First-principles data

When NbMoPt₆Zn₄ in I4/mmm is calculated with HSE06, the enthalpy of formation is -0.68 eV/atom.
When GaSc2Au in Fm-3m is calculated with PBEsol, the enthalpy of formation is -0.73 eV/atom.
We ran SCAN on D019 Ti3In in P63/mmc (remark: doubtful: it includes the strain energy of another functional's geometry) and found that its enthalpy of formation is -0.23 eV/atom.
When ordered Sn₂Se₁.₅S₁.₅ in P2/m is calculated with rVV10, the enthalpy of formation is -0.43 eV/atom.
When YGaAlAs₃ in C222₁ is calculated with LDA, the enthalpy of formation is -0.49 eV/atom.
We ran PET-OMat-S (machine-learned potential) on AuAlS₂ in C2/c and found that its enthalpy of formation is -0.70 eV/atom.
We ran LDA on InGa₅As₅Sb in P3m1 and found that its enthalpy of formation is -0.23 eV/atom.
When V₄C₃ in Cmmm is calculated with vdW-DF3-opt1, the enthalpy of formation is -0.59 eV/atom.
We ran PBEsol on YAl₂CNO in R3̄m and found that its enthalpy of formation is -1.58 eV/atom.
We ran HSE06 on LaHgHfSb3 in P21/m and found that its enthalpy of formation is -0.69 eV/atom.
When GdGa₃O₆ in R3 is calculated with HSE06, the enthalpy of formation is -2.27 eV/atom.
We ran BEEF-vdW on Mg5SSe4 in I4/mmm and found that its enthalpy of formation is -1.29 eV/atom.